Simulation summary

tetragonal Cs2PbF2Cl2 [I4/mmm, tetragonal] by HSE06 → formation energy -2.21 eV/atom
tetragonal Co4Cu5 [I4/mmm, tetragonal] by r2SCAN → formation energy 0.13 eV/atom
trigonal ScAl2Si2 [P-3m1, trigonal] by r2SCAN → formation energy -0.33 eV/atom
W2Mo2NbCrC6 [Cm] by LDA (remark: doubtful: it includes the strain energy of another functional's geometry) → formation energy -0.16 eV/atom
monoclinic Mg2Ga2AlVS6Se2 [Cm, monoclinic] by r2SCAN → formation energy -1.10 eV/atom
Te2SeSO8 [Cm] by r2SCAN → formation energy -1.04 eV/atom
MoWPt4Si6 [Pm] by optB86b-vdW (remark: doubtful: it includes the strain energy of another functional's geometry) → formation energy -0.57 eV/atom
tetragonal Pt4PdCu4 [I4/mmm, tetragonal] by r2SCAN → formation energy -0.11 eV/atom
cubic IrSbTe [P213, cubic] by PET-MAD-S 1.6 (machine-learned potential) → formation energy -0.48 eV/atom
tetragonal Ti2TaRh3 [P4/mmm, tetragonal] by BEEF-vdW (remark: doubtful: it includes the strain energy of another functional's geometry) → formation energy -0.63 eV/atom
monoclinic Ac4Cu3AgO4SeS3 [Cm, monoclinic] by HSE06 → formation energy -2.18 eV/atom
orthorhombic Mg5Rh6Si [Cmmm, orthorhombic] by PBEsol → formation energy -0.57 eV/atom